trigonal Ni<sub>2</sub>RhTe<sub>6</sub>(10-10) surface (space group P-31m, #162), 17.5 Å film; vdW-DF3-opt1 (remark: doubtful: it includes the strain energy of another functional's geometry); surface energy γ 0.77 J/m^2
monoclinic Cu<sub>3</sub>Co<sub>3</sub>Ta<sub>2</sub>(010) surface (space group Cm, #8), 9.0 Å film; HSE06 (remark: doubtful: it includes the strain energy of another functional's geometry); surface energy γ 2.65 J/m^2
Cd4HgS3Se2 (space group R3m), (010) surface, 4.2 Å film; vdW-DF2 (remark: doubtful: it includes the strain energy of another functional's geometry); surface energy γ 0.37 J/m^2
hexagonal Hf<sub>2</sub>As(10-10) surface (space group P-62m, #189), 6.2 Å film; PBEsol; surface energy γ 1.68 J/m^2